Simulation summary

| formula | functional | gate voltage [V] | capacitance-equivalent thickness [nm] |
|---|---|---|---|
| CN/Si₅/Br under 2% tensile strain at an electron density of 2×10¹³ cm⁻² | VASP (PBE, rigid bands) | -1.76 | 1.85 |
| H\|Ge2Si1\|H at −0.48% strain with 25×10¹² electrons per cm² | Our DFT code (LDA, charged gate) | 2.76 | 1.67 |
| Cl\|Ge1Si2Ge2\|H at −1% strain with 9×10¹² electrons per cm² | r2SCAN | -0.198 | 1.64 |
| H\|Si2\|F with 10×10¹² holes per cm² | Quantum ESPRESSO (PBE, charged gate) | -0.872 | 1.75 |